## (0001)-oriented β-Si3N4 with surface concentrations of 6.0 × 10¹⁴ NH2/cm² and 6.0 × 10¹⁴ NH/cm², Ni atom (in C3NiO3; bonded to 3 C, and to N of the surface) of the adsorbed product of the step Ni(CO)4 → Ni(CO)3* + CO, adsorbed at an areal density of 0.67/nm²
r²SCAN ΔSCF on r²SCAN+rVV10 geometries results
remark: not checked against measurements; the product may have lower forms; less sure for a transition metal in a compound
core-level Ni 2p3/2 binding-energy shift (relative to Ni bonded to 4 C in gaseous Ni(CO)4): -3.09 eV
initial-state part of the Ni 2p3/2 shift (relative to Ni bonded to 4 C in gaseous Ni(CO)4): -2.24 eV
final-state (screening) part of the Ni 2p3/2 shift (relative to Ni bonded to 4 C in gaseous Ni(CO)4): -0.85 eV